DFT results

dissociation of adsorbed SiHI$_2$ into SiI$_2$* and H* on Si-terminated t-MoSi$_2$(112) (tetragonal) by optB88-vdW//rev-vdW-DF2 (remark: the same calculation in rev-vdW-DF2 missed its lab check) → E$_{TS}$ − E$_{IS}$, with the adsorbed reactant as initial state 0.57 eV
the reaction O2* → 2 O* on Ir(111) by RPBE//rev-vdW-DF2 → E$_{TS}$ − E$_{IS}$, with the adsorbed reactant as initial state 0.13 eV, E$_{TS}$ − E(gas-phase reactant) -0.73 eV
H scission step BH$_2$OC(CH$_3$)(CHC(CH$_3$)(O))* → BHOC(CH$_3$)(CHC(CH$_3$)(O))* + H* on the (111) facet of Cu by optB88-vdW//rev-vdW-DF2 (remark: the same calculation in rev-vdW-DF2 missed its lab check) → E$_{TS}$ − E$_{IS}$, with the adsorbed reactant as initial state 0.67 eV, E$_{TS}$ − E(gas-phase reactant) 0.47 eV
the reaction cyclo[CH(O)CHCHCHCHCH]* → cyclo[CCH(O)CHCHCHCH]* + H* on Ru(10-11) by RPBE//rev-vdW-DF2 → E$_{TS}$ − E$_{IS}$, with the adsorbed reactant as initial state 0.71 eV
dissociation of adsorbed CH$_3$C(CH$_2$)NCCH$_3$ into CH$_3$C(CH)NCCH$_3$* and H* on Si-terminated CoSi$_2$(111) by r²SCAN+rVV10//rev-vdW-DF2 (remark: the same calculation in rev-vdW-DF2 missed its lab check) → E$_{TS}$ − E$_{IS}$, with the adsorbed reactant as initial state 0.29 eV
Br loss from adsorbed Mo(NH$_3$)Br to give Mo(NH$_3$)* and Br* on β-Mo$_2$N(001) with Mo/N termination by RPBE//rev-vdW-DF2 (remark: the top lies below the separated reactants or products) → E$_{TS}$ − E$_{IS}$, with the adsorbed reactant as initial state 0.17 eV
Ni(CH$_2$CHCH$_2$)$_2$* dissociation to Ni(CH$_2$CHCH$_2$)(CH$_2$CCH$_2$)* + H* on Ni-terminated δ-Ni$_2$Si(100) (cell axes ordered b < a < c) by RPBE//rev-vdW-DF2 → E$_{TS}$ − E$_{IS}$, with the adsorbed reactant as initial state 0.94 eV, E$_{TS}$ − E(gas-phase reactant) -0.24 eV
decomposition of surface-bound N$_2$H$_4$ to surface-bound NH$_2$NH and H on Mo(110) with 12.5 coadsorbed NH per nm², periodic surface cell of 1.12 square nanometres by RPBE//rev-vdW-DF2 (remark: the barrier may be too high, as the path starts above the reactants' lowest state; the reactant is unbound in this method, so this means little) → E$_{TS}$ − E$_{IS}$, with the adsorbed reactant as initial state 1.33 eV
the reaction Hf(N(CH3)2)* → Hf* + N(CH3)2* on Hf/N-terminated HfN(100) by r²SCAN+rVV10//rev-vdW-DF2 (remark: the same calculation in rev-vdW-DF2 missed its lab check; the program warned about an electronic state) → E$_{TS}$ − E$_{IS}$, with the adsorbed reactant as initial state 1.25 eV
Al–acac bond scission (Al(acac)(CH$_3$)$_2$* → Al(CH$_3$)$_2$* + acac*) over Al/Ir-terminated IrAl(110), acac: acetylacetonate by RPBE//rev-vdW-DF2 (remark: a bond is so stretched that an adsorbate may be little more than its pieces; the saddle has no imaginary mode on a rigid slab; the barrier may be far too high, as the path may not begin at the reactant's lowest pose; DFT didn't follow the whole path; the reactant is unbound in this method, so this means little) → E$_{TS}$ − E$_{IS}$, with the adsorbed reactant as initial state 1.20 eV
reaction Al(CH3CH(CH2)CH3)(N(CH3)2)* → Al(CH3CH(CH2)CH3)* + N(CH3)2* on Al-terminated γ-TiAl(110) by r²SCAN+rVV10//rev-vdW-DF2 (remark: the same calculation in rev-vdW-DF2 missed its lab check; the slab's lower magnetic state isn't used) → E$_{TS}$ − E$_{IS}$, with the adsorbed reactant as initial state 0.83 eV
the reaction HCHO* → HCO* + H* on Rh(111) by RPBE//rev-vdW-DF2 → E$_{TS}$ − E$_{IS}$, with the adsorbed reactant as initial state 0.14 eV, E$_{TS}$ − E(gas-phase reactant) -0.21 eV
dissociation step *Rh(C2H4)Cl2 → *RhCl2 + *C2H4 on the (110) facet of RhAl terminated by both Al and Rh by rev-vdW-DF2 (remark: this method missed its lab check; DFT didn't follow the whole path) → E$_{TS}$ − E$_{IS}$, with the adsorbed reactant as initial state 0.57 eV
the reaction Ta((CH3)3CNH)(NH2)* → Ta(NH2)* + (CH3)3CNH* on N-terminated ε-TaN(10-11) by r²SCAN+rVV10//rev-vdW-DF2 (remark: the same calculation in rev-vdW-DF2 missed its lab check) → E$_{TS}$ − E$_{IS}$, with the adsorbed reactant as initial state 0.86 eV
the reaction CH3NCCH* → CH2NCCH* + H* on Al/Co-terminated CoAl(110) by rev-vdW-DF2 (remark: this method missed its lab check) → E$_{TS}$ − E$_{IS}$, with the adsorbed reactant as initial state 0.73 eV
decomposition of adsorbed CH$_3$C(C)(CH$_2$)NH$_2$ to adsorbed CH$_3$C(C)NH$_2$ and adsorbed CH$_2$ on the Co(0001) surface by rev-vdW-DF2 (remark: this method missed its lab check) → E$_{TS}$ − E$_{IS}$, with the adsorbed reactant as initial state 0.40 eV
BF* dissociation to B* and F* on the W(110) surface by RPBE//rev-vdW-DF2 → E$_{TS}$ − E$_{IS}$, with the adsorbed reactant as initial state 1.47 eV
AlClI* → AlCl* + I* on the Al-terminated θ-CuAl$_2$(001) surface by r²SCAN+rVV10//rev-vdW-DF2 (remark: the same calculation in rev-vdW-DF2 missed its lab check; the saddle has no imaginary mode on a rigid slab) → E$_{TS}$ − E$_{IS}$, with the adsorbed reactant as initial state 0.49 eV
Ti(CH$_3$)Cl$_3$(ads) → TiCl$_3$(ads) + CH$_3$(ads) on mixed-terminated (N/Ti) TiN(100) by optB88-vdW//rev-vdW-DF2 (remark: the same calculation in rev-vdW-DF2 missed its lab check) → E$_{TS}$ − E$_{IS}$, with the adsorbed reactant as initial state 1.50 eV, E$_{TS}$ − E(gas-phase reactant) -2.09 eV
the reaction CH2C* → CHC* + H* on Si-terminated TaSi2(10-12) by RPBE//rev-vdW-DF2 (remark: the surface itself rearranges) → E$_{TS}$ − E$_{IS}$, with the adsorbed reactant as initial state 1.19 eV
surface step Ru(C$_6$H$_6$)(ads) → Ru(ads) + C$_6$H$_6$(ads) on RuAl(100) with Al termination by rev-vdW-DF2 (remark: this method missed its lab check; only an estimate, as no saddle converged) → E$_{TS}$ − E$_{IS}$, with the adsorbed reactant as initial state 2.10 eV
SiClI* -> SiCl* + I* on RhSi(011) with the MnP structure, Si-terminated, in the b < a < c setting by RPBE//rev-vdW-DF2 → E$_{TS}$ − E$_{IS}$, with the adsorbed reactant as initial state 0.29 eV
decomposition of surface-bound CH$_3$N(CH)CH$_3$ to surface-bound N(CH$_3$)$_2$ and CH on aluminum-terminated Al$_3$Ti(110) by RPBE//rev-vdW-DF2 → E$_{TS}$ − E$_{IS}$, with the adsorbed reactant as initial state 0.56 eV
splitting of SiBrN(CH$_3$)$_2$* into N(CH$_3$)$_2$* and SiBr* on the tetragonal WSi$_2$(112) surface with silicon as the outermost layer by r²SCAN+rVV10//rev-vdW-DF2 (remark: the same calculation in rev-vdW-DF2 missed its lab check) → E$_{TS}$ − E$_{IS}$, with the adsorbed reactant as initial state 0.12 eV